{"compound": "rhombohedral Sc4Ir2CoNi", "space_group": "#166", "system": "1 + 1 superlattice", "method": "r2SCAN", "elastic Debye temperature [K]": 317.5}
{"compound": "tetragonal BaPdAgBiSb", "space_group": "#129", "system": "1 + 1 superlattice", "method": "PET-MAD-S 1.6 (machine-learned potential)", "formation energy [eV/atom]": -0.70}